Relaxed structures from a DFT study of Be on B's site next to Si on B's site in BN (P63/mmc); at the measured lattice

They can include metastable forms, forms that only their symmetry keeps from distorting, and reference structures, such as a clean host or a free molecule. Many lattices were held, and may come from another functional. Learned potentials proposed many of the starting structures, and made any amorphous part.

A supercell with the defect (82 B, 1 Be, 84 N and 1 Si atoms), relaxed in r2SCAN:
168
Lattice="-8.764 6.5056 -6.661 -8.764 6.5056 6.661 8.764 6.5056 -6.661" pbc="T T T"
N -1.244 13.888 -11.784
Be -1.267 12.373 -11.509
N 0.112 11.742 -11.139
N 0 10.113 -8.78
B -1.286 9.375 -8.465
B 1.285 9.376 -8.46
B 0.001 11.608 -8.483
N -2.501 10.117 -8.356
N 2.501 10.117 -8.352
B -2.508 11.569 -8.362
N -1.251 12.287 -8.359
B -6.262 9.394 -8.321
B -3.763 9.393 -8.323
B 3.764 9.391 -8.318
N -5.007 10.118 -8.318
B -5.008 11.564 -8.322
N -6.259 12.286 -8.317
N -3.754 12.287 -8.322
B -6.259 13.732 -8.309
B -3.756 13.734 -8.324
B -1.252 13.741 -8.333
N -5.007 14.455 -8.312
N -2.503 14.457 -8.321
B -5.009 15.901 -8.307
N -6.26 16.623 -8.29
B -8.762 8.033 -5.066
B 6.271 8.02 -5.073
N -3.73 5.097 -5.011
N -1.245 5.092 -5.012
N 1.239 5.089 -5.013
N 3.719 5.086 -5.005
B -4.975 5.827 -4.983
B -2.487 5.82 -5.012
B 0 5.815 -5.009
B 2.488 5.814 -5.012
B 4.988 5.798 -4.966
N -7.48 7.308 -5.023
N -4.986 7.273 -5.015
N -2.49 7.264 -5.012
N 0.004 7.26 -5.01
N 2.501 7.26 -5.013
N 5.009 7.263 -5.025
B -6.239 8.011 -5.037
B -3.74 7.989 -5.018
B -1.242 7.984 -5.009
B 1.256 7.98 -5.01
B 3.764 7.977 -5.021
N -3.739 9.433 -5.024
N -1.243 9.428 -5.015
N 1.252 9.425 -5.016
N 3.752 9.429 -5.025
N -8.744 9.481 -5.049
N -6.239 9.455 -5.046
B 0.005 10.149 -5.005
B 2.504 10.145 -5.015
B -10.012 10.174 -5.042
B -7.496 10.179 -5.037
B -4.989 10.159 -5.034
B -2.492 10.153 -5.016
N -10.014 11.619 -5.013
N -7.497 11.621 -5.014
N -4.986 11.6 -5.032
N -2.492 11.596 -5.017
N 0.001 11.592 -5.011
B -8.758 12.332 -4.976
B -6.236 12.316 -5.025
B -3.739 12.321 -5.022
B -1.245 12.318 -5.011
N -6.226 13.752 -5.005
N -3.736 13.765 -5.021
N -1.246 13.761 -5.013
B -4.979 14.488 -5.007
B -2.489 14.489 -5.017
N -4.963 15.935 -4.997
N -6.212 5.103 -4.881
N -8.758 13.776 -4.874
B -7.466 14.452 -4.856
N 6.172 5.037 -4.837
B -7.452 5.879 -4.81
B -10.051 14.458 -4.843
B -6.189 16.663 -4.85
N -10.137 15.873 -4.627
N -7.381 15.867 -4.644
Si -8.753 16.669 -4.133
B -2.501 2.887 -1.656
B 0 2.887 -1.662
N -3.757 3.612 -1.654
N -1.252 3.612 -1.665
N 1.253 3.612 -1.667
B -6.256 5.063 -1.673
B -1.251 5.056 -1.656
B 1.252 5.057 -1.659
N -7.513 5.781 -1.67
N -2.505 5.78 -1.65
N 0 5.78 -1.653
B -7.512 7.235 -1.652
N -8.764 7.952 -1.663
B -11.268 9.397 -1.664
B -8.764 9.398 -1.667
B -6.259 9.398 -1.65
N -12.52 10.119 -1.655
N -10.015 10.12 -1.667
N -7.512 10.121 -1.661
B -12.523 11.563 -1.651
B -10.017 11.563 -1.662
B -7.509 11.564 -1.659
N -11.269 12.287 -1.653
N -8.764 12.29 -1.665
N -6.259 12.288 -1.65
B -13.776 13.73 -1.652
B -11.276 13.728 -1.659
B -8.764 13.727 -1.689
B -6.251 13.728 -1.657
N -15.024 14.455 -1.656
N -12.52 14.455 -1.658
N -10.016 14.456 -1.696
N -7.511 14.457 -1.696
N -5.007 14.455 -1.658
N -2.503 14.455 -1.657
B -3.754 5.057 -1.65
N -5.01 5.78 -1.647
B -5.007 7.229 -1.643
B -2.504 7.226 -1.638
B 0 7.226 -1.637
N -3.756 7.949 -1.639
N -1.252 7.949 -1.628
N 1.252 7.949 -1.632
N -6.26 7.951 -1.642
B -3.755 9.396 -1.634
B -1.252 9.395 -1.619
B 1.251 9.395 -1.623
N -5.007 10.119 -1.646
N -2.503 10.117 -1.624
N 0 10.117 -1.612
B -15.026 11.563 -1.632
B -5.004 11.563 -1.642
B -2.501 11.563 -1.623
B -0.001 11.563 -1.619
N -13.773 12.286 -1.645
N -3.755 12.286 -1.642
N -1.251 12.285 -1.627
B -3.75 13.73 -1.646
B -1.25 13.731 -1.634
N -2.513 2.965 1.612
B -3.764 3.657 1.631
N -6.268 5.084 1.647
N -3.77 5.097 1.637
B -5.022 5.809 1.646
B -2.516 5.809 1.646
N -5.034 7.247 1.648
B -6.278 7.977 1.649
N -11.249 9.428 1.639
N -6.289 9.42 1.644
B -12.487 10.158 1.644
B -10.007 10.153 1.647
B -7.526 10.151 1.649
B -7.515 5.809 1.652
N -2.529 7.244 1.674
N -7.522 7.252 1.651
B -8.765 7.98 1.652
B -3.79 7.965 1.67
N -8.768 9.424 1.65
N -3.82 9.397 1.687
B -5.047 10.148 1.657
B -2.603 10.139 1.839
N -7.512 5.78 5.031
B -7.513 7.226 5.017
N -8.763 7.949 5.003
